{"formula": "aminated m-HfO2(001) surface with bridging NH2 and bridging OH coverages of 3.8 and 3.8 nm⁻², respectively", "case": "C atom (bonded to H, O and 2 C) of intact adsorbed iPrOH, θ = 0.95 nm⁻²", "xc": "r2SCAN ΔSCF on r2SCAN+rVV10 geometries", "remark": "not checked against measurements; the surface is metastable, as it has a lower form", "ΔE_B(C 1s) relative to C(H, O, 2 C) in gaseous iPrOH [eV]": -0.51, "initial-state part of the C 1s shift (relative to C bonded to H, O and 2 C in gaseous iPrOH) [eV]": 0.74, "final-state (screening) part of the C 1s shift (relative to C bonded to H, O and 2 C in gaseous iPrOH) [eV]": -1.25}
{"formula": "α-cristobalite SiO2 (101) with silanol number α_OH = 4.9 nm⁻² (single silanols)", "case": "C atom (in C8H23OSb2Si2; bonded to 2 H, O and C) of the adsorbed product of the step O-Sb(OEt)2* + Sb(SiMe3)3 → O-Sb(OEt)(Sb(SiMe3)2)* + SiMe3(OEt) (earlier: Sb(OEt)3 binds at O-H and loses OEt as EtOH), θ = 0.61 nm⁻²", "xc": "r2SCAN ΔSCF on r2SCAN+rVV10 geometries", "remark": "not checked against measurements; the product may have lower forms; less sure, as electrons probably drifted into a level that the hole pulls down", "core-level C 1s binding-energy shift (relative to C bonded to 2 H, O and C in gaseous Sb(OEt)3) [eV]": 0.06, "final-state (screening) part of the C 1s shift (relative to C bonded to 2 H, O and C in gaseous Sb(OEt)3) [eV]": -0.72}
{"formula": "Ru(0001)-p(2×2)-O (θ = 1/4, hcp sites)", "case": "C atom (bonded to 3 H and C; C-C 1.51 Å) of intact adsorbed Hf(NEtMe)4, θ = 0.57 nm⁻²", "xc": "RPBE ΔSCF on r2SCAN+rVV10 geometries", "remark": "not checked against measurements", "core-level C 1s binding-energy shift (relative to C bonded to 3 H and C in gaseous Hf(NEtMe)4, after adding the adsorbate-free surface's work function) [eV]": -0.47}
{"formula": "F-terminated amorphous Al2O3 (7.2 F nm⁻²)", "case": "C atom (bonded to 2 H, C and Ga, and to Al of the surface) of intact adsorbed GaEt3, θ = 0.90 nm⁻²", "xc": "r2SCAN ΔSCF on r2SCAN+rVV10 geometries", "remark": "not checked against measurements; one small patch, and a learned potential made the glass; the surface is metastable, as it has a lower form; a bond of the surface opens", "C 1s XPS binding-energy shift relative to C bonded to 2 H, C and Ga in gas-phase TEG [eV]": 1.14, "initial-state contribution to the C 1s core-level shift relative to C bonded to 2 H, C and Ga in gas-phase GaEt3 [eV]": 1.99, "final-state (screening) part of the C 1s shift (relative to C bonded to 2 H, C and Ga in gaseous GaEt3) [eV]": -0.85}